Simulation summary

With GGA-PBEsol, we obtain for the (010) surface plane of Ba2PtAs2 in C2/m (4.3 Å thick layer) a CBM depth below vacuum of 2.3 eV.

With HSE, we obtain for the (010) surface plane of MgCu2In2S5 in Cm (3.9 Å thick layer) a CBM depth below vacuum of 3.7 eV.

With r²SCAN+rVV10, we obtain for a two-dimensional structure of Li2HOCl in P4mm (2 layers thick) (remark: doubtful) a CBM depth below vacuum of 8.2 eV.

With r²SCAN, we obtain for the neutral V_{Rh} defect in a sheet of BiRhBr6 (32 atoms per supercell) a CBM depth below vacuum of 6.8 eV.

With r²SCAN+SOC, we obtain for the (110) surface plane of half-Heusler HfPtPb in F-43m (4.5 Å thick layer) a CBM depth below vacuum of 3.9 eV.

Calculations on the (110) surface of Ba2YNbO6 in Fm-3m (5.9 Å film) with GGA-PBEsol yield a CBM depth below vacuum of 2.7 eV.

With GGA-PBEsol, we obtain for a (001) surface slab of GeTe2 (germanium ditelluride) (thickness ≈ 12 Å, Se substituted for the outermost Te) a CBM depth below vacuum of 4.9 eV.

Calculations on the (100) surface plane of Ga4NPAs2 in I-42m (13.3 Å thick layer) with r²SCAN yield a CBM depth below vacuum of 4.5 eV.